[r2SCAN-D4//ωB97X-D3(BJ)] gas-phase dissociative electron attachment e⁻ + MeNHNH2 → NH2NHCH2 + H⁻, parent molecule: methylhydrazine (remark: not checked against measurements): Eth (thermochemical, 0 K) = 3.03 eV
[r2SCAN+rVV10//rev-vdW-DF2] SiH3N(CH3)2* ⟶ N(CH3)2* + SiH3* dissociation on the mixed Ru/Si-terminated (110) facet of RuSi (CsCl type) (remark: the same calculation in rev-vdW-DF2 missed its lab check; the saddle has no imaginary mode on a rigid slab; it probably has a faster way to split): forward activation barrier from the adsorbed reactant = 1.15 eV, apparent activation barrier, referenced to the gas-phase reactant = -1.18 eV
[r2SCAN+rVV10] hydrogenated amorphous silicon carbonitride (a-SiCN:H, 39 at.% H, Si36N22C28H54 cell), reaction Si-CH3 + HCl → Si-Cl + CH4 of one molecule with one Si-CH3 bond, at one 1.87 Å bond picked as typical, with the attacked Si bonded to 1 H and 3 C, and the leaving C to 3 H and 1 Si at angles of 105°, 113° and 114° to the bond, at the transition state (remark: the glass is a bond-switching model; the highest of 2 saddles; a higher saddle may lie on the way): imaginary frequency ωi of the unstable mode in an otherwise rigid glass = 327 1/cm, distance between the attacked Si and the leaving C = 2.14 angstrom, d(Si–Cl) between the attacked atom and the Cl from the molecule = 3.86 angstrom, distance between the Cl of the molecule and the transferred H = 1.92 angstrom, d(C_leaving–H_transferred) = 1.21 angstrom
[r²SCAN] polar orthorhombic (Pca21) ZrO2 with Y on 6.25% of the cation sites and compensating vacancies on 1.56% of the O sites, (111) film at 0% biaxial strain, one quasi-random Zr30Y2O63 cell, uniform polarization reversal with the polar and spacer layers swapping roles (remark: the same calculation in r2SCAN+rVV10 missed its lab check; real films switch at far lower fields): intrinsic Ec from the steepest slope of the path (forward) = 7.2 MV/cm, intrinsic Ec from the steepest slope of the path (backward) = 5.6 MV/cm
[ωB97X-D3(BJ)] first-order saddle point on the gas-phase protolysis pathway from Ga(C2H5)3 + HCl to Ga(C2H5)2Cl + C2H6, singlet path: incipient H–C bond distance = 1.59 angstrom, Mayer's bond order for the nascent hydrogen-carbon bond = 0.22
[LAK on r2SCAN geometries] InGaZnO4 (amorphous), O atom (bonded to 3 In; 3.69 Å from the defect) at an O vacancy holding one H (charge -1; as H on metal; the missing O was bonded to 1 In, 2 Ga and 1 Zn; nearest metals Ga at 2.0 Å, Zn at 2.0 Å, Ga at 2.2 Å, In at 2.4 Å and Zn at 3.3 Å) (remark: such values missed their lab check; a learned potential made the glass; it may ionize in a larger cell; metals trap two of the electrons, and in HSE06 such forms are almost never as stable as charge +1): ¹⁷O quadrupole coupling C_Q (eQV_zz/h) = 4.71 MHz
[ωB97M-V/SMD//B3LYP-D4] second transition state in the aqueous cleavage of the Si-O bond of SiH2(OSiH3)-OSiH3 (a cluster model of hydrogen silsesquioxane) by acid hydrolysis with H3O⁺, 3 further explicit waters, etchant at 1 mol/L, associative path; at this point: Si-O breaks and H transfer: Wiberg bond order between the central Si and the leaving O = 0.29, partial charge on the central Si from IAO population analysis = 1.35 e, intrinsic atomic orbital (IAO) charge of the departing oxygen = -0.85 e
[ωB97M-V//ωB97X-D3(BJ)] gas-phase dissociation BiPh2⁻ → BiPh⁻ + Ph (remark: not checked against measurements): ΔE of dissociation at 0 K = 2.38 eV
[r2SCAN+rVV10] O(2×2)/Ru(0001) surface with hcp-site O at 1/4 ML coverage, I atom (bonded to 3 Ru of the surface; one of 3 alike) of reacted TiI4 (split into ITi (on O and Ru) and 3 × I (on Ru)), coverage 0.99 per nm² (remark: other products may be lower): shortest I–Ru_surf bond distance = 2.68 angstrom, max. I-Ru bond length (adsorbate-substrate) = 2.80 angstrom, z − z(top heavy atom of the adsorbate-free surface) = 1.1 angstrom
[r2SCAN+SOC] Ru3LuB2 in P6/mmm, r2SCAN structure: product of bulk resistivity and electron mean free path for current along a, with constant mean free path = 13.9 ×10⁻¹⁶ Ω m², ρ₀λ product along c (constant mean free path approximation) = 8.62 ×10⁻¹⁶ Ω m², ρλ product (constant mean free path, from the direction-averaged conductivity) = 11.5 ×10⁻¹⁶ Ω m²
[ωB97M(2)//PBE0-D3(BJ)] gas-phase reaction SiH2Br2 → SiH2Br + Br (remark: not checked against measurements): reaction enthalpy at 298 K = 387.2 kJ/mol
[r2SCAN ΔSCF] amorphous In-Zn oxide (In:Zn = 1:1), In atom (with a share of the trapped electrons; neighbours O at 2.16, 2.17 and 2.25 Å; nearest metal In at 2.93 Å; 4.36 Å from the defect) at interstitial H (charge -1; as a hydroxyl; nearest metals Zn at 2.5 Å, In at 2.6 Å, In at 2.7 Å, Zn at 2.8 Å and In at 2.8 Å) (remark: not checked against measurements; a learned potential made the glass; it may ionize in a larger cell; metals trap two of the electrons, and in HSE06 such forms are almost never as stable as charge +1; includes a lasting rearrangement of the glass; without the cell's charged background, about 0.2 eV higher per unit of positive charge): In 3d binding energy relative to the average for indium in the defect-free film = -0.46 eV
[HSE06] ordinary Hf–O bond in the vicinity of the interface of amorphous HfO2 on amorphous In2O3, 2.0 Å into the amorphous HfO2 from interface 1, total charge 0, reaction: Hf-O + H2 → Hf-H + H-O (remark: one path at one site in one model; an end point may not be fully relaxed; the path dips below its end; the products have a lower arrangement; not checked against measurements): FS energy referenced to the separated reactants, neutral site and gas-phase H2 = 1.28 eV
[PBEsol] a single Rh adatom at an A step (with a square microfacet), with Cu in every second site of its edge, of Rh(111) (remark: the same calculation in r2SCAN+rVV10 missed its lab check on barriers; the added element's arrangement is assumed): hopping activation energy on the upper side of the step, on the terrace = 0.191 eV, step-edge diffusion barrier (hopping along the step's foot) = 0.892 eV, interlayer hopping barrier Ea, upper step edge → lower terrace = 1.021 eV, additional step-edge barrier for hopping down, taken as descent saddle energy minus terrace saddle energy = 0.878 eV, descent saddle-point energy for the exchange mechanism, relative to the upper-edge adsorption site = 0.371 eV, Ehrlich-Schwoebel (ES) barrier, exchange mechanism, as descent saddle minus terrace saddle = 0.228 eV
[r2SCAN on r2SCAN+rVV10 geometries] amorphous Si4O5N2, reaction Si-O + HF → Si-F + H-O of one molecule with one Si-O bond, at one 1.62 Å bond picked as typical, with the attacked Si bonded to 4 O, and the leaving O to 2 Si at an angle of 131° to the bond (remark: the same calculation in r2SCAN+rVV10 missed its lab check on reaction energies; a learned potential made the glass): reaction energy ΔE referenced to the isolated molecule and the bare glass, negative if favorable = 0.35 eV
[ωB97M-V//ωB97X-D3(BJ)] the gas-phase dissociation MnOCl⁺ (rearranged) → MnO + Cl⁺ (remark: not checked against measurements; a ground state's spin is unsure): ΔE of dissociation at 0 K = 6.97 eV